Calculated properties

rock-salt MgO with 1 Be for Mg in 16 formula units, (111) film at +1% biaxial strain, space group Cm
functional: r²SCAN+rVV10
remark: not checked against measurements
effective coordination number (ECoN) of Be: 3
maximum deviation of beryllium from its ideal crystallographic position: 0.64 Å
maximum deviation of oxygen from its ideal crystallographic position: 0.15 Å

Be-doped m-Hf0.5Zr0.5O2 (P21/c), 3.12 cat% Be, with 1.56% compensating O vacancies, in-plane lattice fixed to the polar phase's (001) plane at 0% biaxial strain, most stable orientation of this phase, one Zr16Hf15BeO63 special quasirandom structure
functional: r²SCAN+rVV10
Be effective coordination number: 3.0
average bond distance of Be to its bonded neighbors: 1.569 Å
Hf effective coordination number: 6.6
average bond distance of Hf to its bonded neighbors: 2.123 Å
Zr effective coordination number: 6.6
average bond distance of Zr to its bonded neighbors: 2.136 Å

P42/nmc tetragonal ZrO2, Be on 9.38% of cation sites, compensating O vacancies on 4.69% of O sites, zero pressure, one Zr29Be3O61 SQS
functional: r²SCAN+rVV10
remark: the tetragonal cell is distorted, and is tetragonal only on average
Be effective coordination number: 3.5
average bond distance of Be to its bonded neighbors: 1.604 Å
Zr effective coordination number: 6.5
average bond distance of Zr to its bonded neighbors: 2.139 Å
O effective coordination number: 3.1
average bond distance of O to its bonded neighbors: 2.068 Å

cell of 16 MgO formula units in the NaCl structure with 2 Be substituting for Mg, lowest arrangement found, stress-free, space group Cc
functional: r²SCAN+rVV10
remark: not checked against measurements
effective coordination number (ECoN) of Be: 3
maximum deviation of beryllium from its ideal crystallographic position: 0.65 Å
maximum deviation of oxygen from its ideal crystallographic position: 0.21 Å

polar orthorhombic (Pca21) Hf0.5Zr0.5O2 with Be on 6.25% of the cation sites and compensating vacancies on 3.12% of the O sites, stress-free, one quasi-random Hf15Zr15Be2O62 cell
functional: r²SCAN+rVV10
Be effective coordination number: 3.4
average bond distance of Be to its bonded neighbors: 1.609 Å
Hf effective coordination number: 6.5
average bond distance of Hf to its bonded neighbors: 2.118 Å
Zr effective coordination number: 6.5
average bond distance of Zr to its bonded neighbors: 2.141 Å

a (001) superlattice of rock-salt MgO and BeO, 1 and 1 cation planes in turn, stress-free, space group P21
functional: r²SCAN+rVV10
remark: not checked against measurements; the rock-salt cell is probably only metastable
effective coordination number (ECoN) of Be: 3
maximum deviation of beryllium from its ideal crystallographic position: 0.78 Å
maximum deviation of oxygen from its ideal crystallographic position: 0.27 Å

cell of 16 MgO formula units in the NaCl structure with 1 Be substituting for Mg, (111) film coherently strained to TiN, space group Cm
functional: r²SCAN+rVV10
remark: not checked against measurements
effective coordination number (ECoN) of Be: 3
maximum deviation of beryllium from its ideal crystallographic position: 0.65 Å
maximum deviation of oxygen from its ideal crystallographic position: 0.15 Å

tetragonal (P42/nmc) HfO2 with Be on 3.12% of the cation sites and compensating vacancies on 1.56% of the O sites, clamped to the polar phase's (111) plane at 0% biaxial strain, in its own lowest orientation, one quasi-random Hf31BeO63 cell
functional: r²SCAN+rVV10
remark: the tetragonal cell is distorted, and is tetragonal only on average
Be effective coordination number: 3.8
average bond distance of Be to its bonded neighbors: 1.660 Å
Hf effective coordination number: 6.5
average bond distance of Hf to its bonded neighbors: 2.128 Å
O effective coordination number: 3.2
average bond distance of O to its bonded neighbors: 2.104 Å

rock-salt MgO with 1 Be for Mg in 16 formula units, (001) film clamped to the lattice of VN, space group Cm
functional: r²SCAN+rVV10
remark: not checked against measurements
effective coordination number (ECoN) of Be: 3
maximum deviation of beryllium from its ideal crystallographic position: 0.49 Å
maximum deviation of oxygen from its ideal crystallographic position: 0.14 Å

BeO (wurtzite), Mg content 4.17% of cation sites, zero pressure, one Be46Mg2O48 SQS
functional: r²SCAN+rVV10
Be effective coordination number: 4.0
average bond distance of Be to its bonded neighbors: 1.648 Å
Mg effective coordination number: 4.0
average bond distance of Mg to its bonded neighbors: 1.868 Å
O effective coordination number: 3.9
average bond distance of O to its bonded neighbors: 1.651 Å